1. monoclinic Gd3O3Sb (C2/m), at 5 GPa: HSE06 (remark: not the ground state) net magnetic moment μ 3.00 μB/atom
2. hexagonal Co3Pd (P6_3/mmc), spins alternating (0001) planes: PBEsol+SOC mean density of states in a window of roughly ±0.2 eV centred on EF 2.101 states/eV per atom, maximum spin magnetic moment on a single atom 1.453 μB, magnitude of the largest atomic orbital magnetic moment 0.081 μB
3. monoclinic CGe7 (Pm): SevenNet-0 (machine-learned potential) (remark: doubtful: it relaxed to a cell whose proportions differ from the given one's by over 8%; without LO-TO splitting) highest phonon wavenumber at q = 0 (without LO–TO splitting) 544 cm-1
4. brownmillerite C2A, at 8 GPa: rigid-ion Morse (force field) volume per atom 10.7 Å3/atom
5. CrIr7 (Fm-3m), +3% biaxial strain in the (111) plane: PET-OMat-S (machine-learned potential) volume per atom 14.9 Å3/atom
6. tetragonal ordered EuS0.5Te0.5 (P4/mmm), +1% uniaxial strain along [100]: r2SCAN net magnetic moment μ 3.50 μB/atom
7. tetragonal NbPd4Pt2Zr (P4/mmm): TM (remark: doubtful: it includes the strain energy of another functional's geometry) E_form -0.63 eV/atom
8. triclinic CoH4K2O10S2 (P-1): PBEsol+DMFT computed energy band gap 5.50 eV